Simulation summary

Calculations on RbTaF6 (Fm-3m) (under uniaxial strain of +2% in the [001] direction) with r²SCAN yield a theoretical smallest direct gap of 7.257 eV.